Simulation summary

Compound, Symmetry, System, Functional, Remark, Result
HfTiRu₂, Fm3̄m, "biaxial ε∥ = +1.2%, (001) plane", PBEsol, -, softest optical mode frequency at q = 0 (negative if unstable) 173.4 1/cm
alpha-quartz GeO₂, -, "biaxial ε∥ = -3%, (0001) plane", PET-OMAD-S (machine-learned potential), -, softest optical mode frequency at q = 0 (negative if unstable) 124.0 1/cm
LuSbI₆, C2, "biaxial ε∥ = +1%, (001) plane", r2SCAN+D3(BJ), -, softest optical mode frequency at q = 0 (negative if unstable) 34.37 1/cm
Mn₃Sn, Fm3̄m, -, PBEsol, not the ground state, softest optical mode frequency at q = 0 (negative if unstable) 155.3 1/cm
Y₂ZnNi₃, R3̄m, -, r²SCAN, -, softest optical mode frequency at q = 0 (negative if unstable) 52.22 1/cm
VNb4, C2/m, -, PBEsol, -, softest optical mode frequency at q = 0 (negative if unstable) 82.28 1/cm
GaAl5SbAs5, P3m1, -4.5% biaxial strain in the (0001) plane, r²SCAN, -, softest optical mode frequency at q = 0 (negative if unstable) 38.80 1/cm
Al₃PSb₂, Imm2, -, r²SCAN, -, softest optical mode frequency at q = 0 (negative if unstable) 71.58 1/cm; average lattice thermal conductivity at room temperature 37.94 W/m-K; mean κ_lat of the monoisotopic crystal at room temperature 38.97 W/m-K
CuSe, Pmmn, on the lattice of CuTe, HSE06+D3(BJ), -, softest optical mode frequency at q = 0 (negative if unstable) 50.19 1/cm
CsZnAlF₆, P312, -, PBEsol, -, softest optical mode frequency at q = 0 (negative if unstable) 58.39 1/cm; mean high-frequency relative permittivity 2.058; static refractive index n(0) averaged over directions 1.435; ne − no -0.014
RuSn₂, I4/mcm, "biaxial ε∥ = +1%, (110) plane", PBEsol, -, softest optical mode frequency at q = 0 (negative if unstable) 75.05 1/cm
Ni₃S, Cmcm, -, PBEsol, -, softest optical mode frequency at q = 0 (negative if unstable) 97.91 1/cm